According to r²SCAN, the (110) face of hafnium titanium iron antimonide (Hf3Ti4Fe16Sb) in P-43m has a surface formation energy of 2.41 J/m2.